First-principles data

formula  space group  theory  vibrational free energy at 50 K [meV per atom]  vibrational free energy at 100 K [meV per atom]  vibrational free energy at 200 K [meV per atom]  vibrational free energy at 298 K [meV per atom]  vibrational free energy at 600 K [meV per atom]  vibrational free energy at 1000 K [meV per atom]
Y3NbO7  C2221  r2SCAN  62  61  51  34  -56  -231